[PBEsol] SnGeO4 (Cmmm), (010) surface, 6.6 Å film: ionisation energy = 7.72 eV
[MACE-MPA-0+D3(BJ) (machine-learned potential)] HfTiO4 (C2): volume = 12.9 Å³/atom
[PBE0@PBE] HZO (Pmmn): calculated electronic band gap = 6.97 eV
[PBE] Zr2SnGeO8 (I-42m) (remark: doubtful: it includes the strain energy of another functional's geometry): formation energy referenced to the I-42m phases of Zr3GeO8 and Sn3GeO8 = 18.86 meV per atom
[PBEsol] ScIn3Al2N6 (P3m1): lattice constant a = 3.384 Å, unit-cell edge length c = 16.42 Å
[r2SCAN] Hf3Ti3N4O6 (Amm2), Cl(O) center (next to 4 Ti), Cl doping level: 16.7% (remark: doubtful): largest single-site spin moment (m_max) = 0.615 μ_B
[HSE06@PBE] α-MgH2 (P42/mnm), (001) surface, 9.0 Å film: conduction band minimum below the vacuum level = 1.73 eV
[PBE+D3] Zn2PBr (R3m), neutral P(Br) center, pure-element reservoirs, 28-atom supercell: E_form = 1.15 eV
[PBE] rubidium manganese bromide(10-10) (P63/mmc), 13.2 Å thin film: mean nearest-neighbour (NN) spacing = 2.876 Å, slab thickness between the outermost nuclei = 10.93 Å, closest atom–atom distance = 2.662 Å
[LDA] anti-bixbyite beryllium phosphide (remark: doubtful: it includes the strain energy of another functional's geometry): heat of formation = -0.25 eV atom⁻¹
[LDA] ZrPtS2Se2 (P3m1), neutral Vac(Se) center (next to 3 Pt), pure-element reservoirs, 24-atom supercell (remark: doubtful: it includes the strain energy of another functional's geometry): E_form = 2.37 eV
[PBE+D3(BJ)] TaWS4 (Pmma): volume = 18.1 Å³/atom
[PBEsol] In6PN5(10-10) (P31m), 5.5 Å thin film: ionisation energy = 5.16 eV
[PBE] PbSn4Se5(100) (I4/mmm), 8.5 Å thin film (remark: doubtful: it includes the strain energy of another functional's geometry): E_surf = 0.21 J m-2
[LDA] Sn2CGe (R3m), (11-20) surface, 5.9 Å film: conduction band minimum below the vacuum level = 4.28 eV
[PBEsol] Na2Mn3O7 (P-1): largest single-site spin moment (m_max) = 2.383 μ_B
[PBE] Si7GeC3Sn3 (Cm): ρ = 4.249 g/cc, mean nearest-neighbour (NN) spacing = 2.112 Å, lattice constant a = 16.69 Å, unit-cell parameter b = 3.716 Å, unit-cell edge length c = 8.966 Å, angle β between the conventional lattice vectors a and c = 111.6 °
[PBEsol] ScInN2 (P3m1), Ti substituting for In, 25% Ti: lattice constant a = 3.694 Å, unit-cell edge length c = 4.554 Å, average bond length at the dopant site (4 nearest neighbors) = 2.016 Å, change in average atomic volume = -8.543 %
[vdW-DF-cx] Na5InS4 (P21/m): heat of formation = -1.22 eV atom⁻¹
[PBEsol] In2PAs(11-20) (P3m1), 8.4 Å thin film: calculated E_g^dir = 1.296 eV
[SCAN] Sc2InAlN4 (P3m1), neutral Sc(Al) center, pure-element reservoirs, 32-atom supercell (remark: doubtful: it includes the strain energy of another functional's geometry): E_form = -1.36 eV
[PET-MAD-S 1.6 (machine-learned potential)] SnSiO4(001) (P-421m), 11.9 Å thin film: E_surf = 2.66 J m-2
[LDA] aluminum trichloride (C2/m), 2D slab, 1-layer slab: conduction band minimum below the vacuum level = 2.20 eV
[PBEsol] WC (F-43m): density of electronic states g(E) within roughly 0.4 eV on either side of the Fermi level = 0.521 states/eV per atom
[r2SCAN] BiSbSeTe2 (R3m), 2D slab, 1-layer slab (remark: doubtful): ionisation energy = 5.25 eV
[LDA] CdI2-type magnesium iodide, 2D slab, 2-layer-thick film (remark: doubtful: differences from other cells or methods may come from unequal k-meshes, smearings or other settings): electron effective mass = 0.56 m_e
[PET-OMat-S (machine-learned potential)] Ga4As3P (P-43m), neutral As(Ga) center, pure-element reservoirs, 32-atom supercell: E_form = 1.98 eV
[PBEsol] ThCoSn (P-62m), Ga(Sn) center, 1-in-9 replacement: substitutional energy = 0.00 eV
[SCAN] GeSSe, neutral Vac(S) center in a sheet, 36-atom supercell (remark: doubtful): total magnetic moment per cell = 0.500 μ_B, largest single-site spin moment (m_max) = 0.013 μ_B
[PBE] Pd2Al(010) (Pnma), 4.1 Å thin film: E_surf = 1.54 J m-2
[PBEsol] Ge2Si3C3Sn2 (P3m1), neutral Li(i) center, 30-atom supercell: density of electronic states g(E) within roughly 0.4 eV on either side of the Fermi level = 0.142 states/eV per atom
[PBEsol] gamma-TiCu (P4/nmm): density of electronic states g(E) within roughly 0.2 eV on either side of the Fermi level = 0.601 states/eV per atom, mean Fermi velocity ⟨v_F⟩ = 3.942 10⁵ m/s